| crystal | symmetry | system | observed | method | calculated electronic band gap [eV] |
|---|---|---|---|---|---|
| HfSTe | P3m1 | sheet, 3-layer | - | LDA (VWN) | 0.00 |
| TiMoAl4 | C2/m | - | - | PBEsol | 0.00 |
| K2ClBr | R-3m | (10-10) surface, 5.1 Å film | - | HSE06@PBE | 4.98 |
| BiSbTe3 | R3m | sheet, 2-layer | - | vdW-DF | 0.57 |
| ZnMgO2 | Pmc2_1 | - | Mg0.5Zn0.5O (alloy): band gap = 4.5 eV (film, metastable solid solution) | MS2 | 2.08 |
| GeSSe | P2/m | sheet, 3-layer | - | PBE+D3(BJ) | 0.00 |
| TaPO5 | P4/nmm | - | - | B3LYP | 5.70 |
| NiPtGeSi | Pmn2_1 | (100)-oriented surface, 3.6 Å thick layer | - | PBE | 0.00 |
| Ag | - | (0001) film, roughly 14 Å in thickness, outermost Ag sites occupied by Fe | - | LDA | 0.00 |
| GaInSb2 | P3m1 | (11-20)-oriented surface, 8.9 Å thick layer | bulk Ga0.5In0.5Sb (alloy, F-43m): band gap = 0.43 eV | HSE06 | 1.48 |
| KI | - | (001) film, about 11 Å thick | - | HSE06@PBE | 4.81 |
| InGaPAs | Cm | - | - | PBE+D3(BJ) | 0.23 |